1. Sc₂InS in R3̄m, #166: MACE-MPA-0 (machine-learned potential) (remark: without LO-TO splitting) maximum zone-center phonon frequency (no LO-TO splitting) 307 cm^-1
2. TiBi2AlO6 in R3: DFT (r2SCAN) (remark: without LO-TO splitting) maximum zone-center phonon frequency (no LO-TO splitting) 723 cm^-1
3. SnMg₂S₃ in P3m1, #156: PET-OMat-S (machine-learned potential) (remark: without LO-TO splitting) maximum zone-center phonon frequency (no LO-TO splitting) 342 cm^-1
4. Ag2CuTiSe4 in I-4: SevenNet-l3i5 (machine-learned potential) (remark: without LO-TO splitting) maximum zone-center phonon frequency (no LO-TO splitting) 290 cm^-1